Within r²SCAN, orthorhombic ThRuP (No. 62) is found to have a formation energy of -1.04 eV per atom. Within r²SCAN, L21 MgNi₂Sb is found to have a formation energy of -0.20 eV per atom. rhombohedral Ni₃InSnSe₂ (No. 166) was studied in r²SCAN, where its formation energy equals -0.33 eV per atom. tetragonal YCo₂Ge₂ (No. 139) was studied in r²SCAN, where its formation energy equals -0.56 eV per atom. BiNi3S2 (I4/mmm) was studied in r²SCAN, where its formation energy equals -0.20 eV per atom. Within r²SCAN, orthorhombic Mn₃RuOs (No. 44) is found to have a formation energy of -0.09 eV per atom. Within GGA-PBE, hexagonal Sr₂ZnP₂ (No. 187) is found to have a formation energy of -0.82 eV per atom. orthorhombic YSF (No. 62) was studied in r²SCAN, where its formation energy equals -3.34 eV per atom. hexagonal NaPd₃Te₂ (No. 191) was studied in r2SCAN+rVV10, where its formation energy equals -0.30 eV per atom. Th3Ge2 (P4/mbm) was studied in r²SCAN, where its formation energy equals -0.75 eV per atom. Within r²SCAN, trigonal K₂HfF₆ (No. 164) is found to have a formation energy of -3.69 eV per atom. CsHoS2 (P63/mmc) was studied in r2SCAN+rVV10, where its formation energy equals -2.18 eV per atom.